Calculated properties

* AgInSeS [Cc]: TASK calculated band gap 1.4 eV
* InGa₂Sb₃ [Cc]: r2SCAN+rVV10 density 5.65 g/cm³, energy above competing phases 7 meV/atom, cohesive energy 3.05 eV/atom